## Ag1 Ba1 Pd1 Sr1 (Amm2, No. 38)
r2SCAN meta-GGA results
ħΩ_p: 3.5 eV
root-mean-square Fermi velocity: 0.58 ×10⁶ m/s
spin-summed Fermi-level DOS: 0.44 per eV per atom
λ: 0.19
transport electron-phonon coupling constant: 0.20
phonon energy at which the cumulative transport electron-phonon coupling reaches half its total: 7.9 meV

## ScRhIrSi2 (I-4m2)
PBEsol + spin-orbit coupling results
ħΩ_p: 4.4 eV
root-mean-square Fermi velocity: 0.51 ×10⁶ m/s
spin-summed Fermi-level DOS: 0.43 per eV per atom
λ: 0.32
transport electron-phonon coupling constant: 0.35
phonon energy at which the cumulative transport electron-phonon coupling reaches half its total: 18 meV

## CaBe2Ge2-type NdNi2As2
r2SCAN meta-GGA results
ħΩ_p: 3.9 eV
root-mean-square Fermi velocity: 0.55 ×10⁶ m/s
spin-summed Fermi-level DOS: 0.33 per eV per atom
λ: 0.50
transport electron-phonon coupling constant: 0.49
phonon energy at which the cumulative transport electron-phonon coupling reaches half its total: 9.5 meV

## Ag1 La2 Mg4 Rh1 (Amm2, No. 38)
r2SCAN meta-GGA results
ħΩ_p: 3.0 eV
root-mean-square Fermi velocity: 0.40 ×10⁶ m/s
ħω_ln: 10 meV
λ-weighted rms phonon frequency √⟨ω²⟩: 15 meV
electron-phonon coupling constant λ times mean square phonon energy: 76 meV²
phonon energy ħω where cumulative λ(ω) reaches λ/2: 9.2 meV

## C1 Ga1 Hf2 (P63/mmc, No. 194)
PBEsol + spin-orbit coupling results
ħΩ_p: 4.1 eV
root-mean-square Fermi velocity: 0.61 ×10⁶ m/s
ħω_ln: 16 meV
λ-weighted rms phonon frequency √⟨ω²⟩: 28 meV
electron-phonon coupling constant λ times mean square phonon energy: 200 meV²
phonon energy ħω where cumulative λ(ω) reaches λ/2: 16 meV

## Ge3 Pt1 Sr1 (I4mm, No. 107)
r2SCAN meta-GGA results
Drude plasma frequency in the a direction: 5.0 eV
c-axis plasma frequency: 4.2 eV

## Fe6 Sc1 Sn6 (P6/mmm, No. 191)
DFT (PBEsol) results
Drude plasma frequency for carriers of each spin separately: 1.3 eV
per-spin electronic density of states D(E_F): 0.32 per eV per atom
electron-phonon coupling strength for carriers of either spin: 0.42
spin-resolved λ_tr (either spin channel): 0.43

## Ag4 Ca1 Zn2 (I4/mmm, No. 139)
r2SCAN meta-GGA results
ħΩ_p: 6.1 eV
root-mean-square Fermi velocity: 0.83 ×10⁶ m/s
spin-summed Fermi-level DOS: 0.37 per eV per atom
λ: 0.39
transport electron-phonon coupling constant: 0.38
phonon energy at which the cumulative transport electron-phonon coupling reaches half its total: 11 meV

## Co3 W1 (P-6m2, No. 187)
DFT (PBEsol) results
Drude plasma frequency for carriers of each spin separately: 3.3 eV
per-spin electronic density of states D(E_F): 0.52 per eV per atom
electron-phonon coupling strength for carriers of either spin: 0.73
spin-resolved λ_tr (either spin channel): 0.66

## Pd1 Ru2 Sc3 (P4/mmm, No. 123)
r2SCAN meta-GGA results
ħΩ_p: 4.8 eV
root-mean-square Fermi velocity: 0.63 ×10⁶ m/s
ħω_ln: 18 meV
λ-weighted rms phonon frequency √⟨ω²⟩: 22 meV
electron-phonon coupling constant λ times mean square phonon energy: 78 meV²
phonon energy ħω where cumulative λ(ω) reaches λ/2: 20 meV

## Ca1 Pd1 Si2 Zn1 (I-4m2, No. 119)
r2SCAN meta-GGA results
ħΩ_p: 5.2 eV
root-mean-square Fermi velocity: 0.83 ×10⁶ m/s
spin-summed Fermi-level DOS: 0.26 per eV per atom
λ: 0.26
transport electron-phonon coupling constant: 0.28
phonon energy at which the cumulative transport electron-phonon coupling reaches half its total: 15 meV

## In1 Lu1 Pt1 (P-62m, No. 189)
r2SCAN meta-GGA results
ħΩ_p: 4.2 eV
root-mean-square Fermi velocity: 0.45 ×10⁶ m/s
spin-summed Fermi-level DOS: 0.67 per eV per atom
λ: 0.51
transport electron-phonon coupling constant: 0.53
phonon energy at which the cumulative transport electron-phonon coupling reaches half its total: 10 meV

## TiNiIr (P63/mmc)
PBEsol + spin-orbit coupling results
ħΩ_p: 3.9 eV
root-mean-square Fermi velocity: 0.35 ×10⁶ m/s
ħω_ln: 19 meV
λ-weighted rms phonon frequency √⟨ω²⟩: 22 meV
electron-phonon coupling constant λ times mean square phonon energy: 160 meV²
phonon energy ħω where cumulative λ(ω) reaches λ/2: 19 meV

## Al1 Cu3 Ge4 Sr2 (P-4m2, No. 115)
r2SCAN meta-GGA results
Drude plasma frequency in the a direction: 5.2 eV
c-axis plasma frequency: 2.5 eV

## Au1 Sn1 Y1 (P63mc, No. 186)
r2SCAN meta-GGA results
ħΩ_p: 1.5 eV
root-mean-square Fermi velocity: 0.41 ×10⁶ m/s
ħω_ln: 10 meV
λ-weighted rms phonon frequency √⟨ω²⟩: 13 meV
electron-phonon coupling constant λ times mean square phonon energy: 18 meV²
phonon energy ħω where cumulative λ(ω) reaches λ/2: 9.6 meV

## Co7Pt (Fm-3m)
DFT (PBEsol) results
ħω_p (majority spin): 4.5 eV
majority-spin density of states at the Fermi level: 0.15 per eV per atom
e–ph coupling parameter λ_maj of majority-spin electrons: 0.084
spin-resolved λ_tr for the majority channel: 0.083
ω_p for minority-spin electrons: 4.2 eV
density of states at the Fermi energy in the minority spin channel: 1.21 per eV per atom

## D022 TaAl3 (I4/mmm)
r2SCAN meta-GGA results
ħΩ_p: 1.9 eV
root-mean-square Fermi velocity: 0.31 ×10⁶ m/s
ħω_ln: 29 meV
λ-weighted rms phonon frequency √⟨ω²⟩: 34 meV
electron-phonon coupling constant λ times mean square phonon energy: 150 meV²
phonon energy ħω where cumulative λ(ω) reaches λ/2: 36 meV

## Mg1 Pd1 Sm1 (P-62m, No. 189)
r2SCAN meta-GGA results
ħΩ_p: 3.3 eV
root-mean-square Fermi velocity: 0.34 ×10⁶ m/s
spin-summed Fermi-level DOS: 0.78 per eV per atom
λ: 0.56
transport electron-phonon coupling constant: 0.56
phonon energy at which the cumulative transport electron-phonon coupling reaches half its total: 9.9 meV

## Al1 N2 Ti1 (P4/mmm, No. 123)
r2SCAN meta-GGA results
ħΩ_p: 6.0 eV
root-mean-square Fermi velocity: 0.70 ×10⁶ m/s
ħω_ln: 33 meV
λ-weighted rms phonon frequency √⟨ω²⟩: 43 meV
electron-phonon coupling constant λ times mean square phonon energy: 910 meV²
phonon energy ħω where cumulative λ(ω) reaches λ/2: 30 meV

## LaMn2Si2 (I4/mmm)
DFT (PBEsol) results
Drude plasma frequency for carriers of each spin separately: 1.5 eV
per-spin electronic density of states D(E_F): 0.77 per eV per atom
electron-phonon coupling strength for carriers of either spin: 1.12
spin-resolved λ_tr (either spin channel): 1.16

## B2 Ir2 La3 N3 (I4/mmm, No. 139)
r2SCAN meta-GGA results
ħΩ_p: 3.2 eV
root-mean-square Fermi velocity: 0.50 ×10⁶ m/s
ħω_ln: 23 meV
λ-weighted rms phonon frequency √⟨ω²⟩: 38 meV
electron-phonon coupling constant λ times mean square phonon energy: 650 meV²
phonon energy ħω where cumulative λ(ω) reaches λ/2: 20 meV

## Co6 Ge2 Si1 (Amm2, No. 38)
DFT (PBEsol) results
Drude plasma frequency for carriers of each spin separately: 1.6 eV
per-spin electronic density of states D(E_F): 0.61 per eV per atom
electron-phonon coupling strength for carriers of either spin: 0.57
spin-resolved λ_tr (either spin channel): 0.57

## tetragonal Pt2Si
PBEsol + spin-orbit coupling results
Drude plasma frequency in the a direction: 5.7 eV
c-axis plasma frequency: 8.2 eV

## Ir1 La1 P1 (I41md, No. 109)
r2SCAN meta-GGA results
ħΩ_p: 3.2 eV
root-mean-square Fermi velocity: 0.40 ×10⁶ m/s
spin-summed Fermi-level DOS: 0.52 per eV per atom
λ: 0.81
transport electron-phonon coupling constant: 0.89
phonon energy at which the cumulative transport electron-phonon coupling reaches half its total: 11 meV
experimental value: electron–phonon coupling constant 0.67